| Compound | Symmetry | Case | lab value | Method | Ionisation energy by G0W0 [eV] | Electron affinity by G0W0 at the most stable face [eV] |
|---|---|---|---|---|---|---|
| 4H-ZnS | P63mc | (11-20) surface | ZnS (cubic, F-43m): electron affinity 3.9 eV (298 K); ZnS (phase not stated): ionisation energy 7.5 eV | band alignment in G0W0 (on r2SCAN's bands) | 7.31 | 3.52 |
| PbSnF8 | I-4m2 | (101) surface | - | band alignment in G0W0 (on r2SCAN's bands) | 12.63 | 7.27 |
| PbHf3Si4O16 | P-4m2, tetragonal | (100)-oriented surface | - | band alignment in G0W0 (on r2SCAN's bands) | 9.68 | 5.45 |
| Ca2(O2)Cl2 | C2/m, monoclinic | (001)-oriented surface | - | band alignment in G0W0 (on r2SCAN's bands) | 9.36 | 3.06 |
| BaPbOI2 | C2/m, monoclinic | (001)-oriented surface | - | band alignment in G0W0 (on r2SCAN's bands) | 7.35 | 3.25 |
| LaBiGeO6 | P312, trigonal | (2-1-12)-oriented surface | - | band alignment in G0W0 (on r2SCAN's bands) | 7.86 | 3.75 |
| αII-VO(PO4) | - | (001)-oriented surface | - | band alignment in G0W0 (on r2SCAN's bands) | 9.05 | 5.48 |
| PbCl2F2 | I4/mmm, tetragonal | (001)-oriented surface | - | band alignment in G0W0 (on r2SCAN's bands) | 10.04 | 5.95 |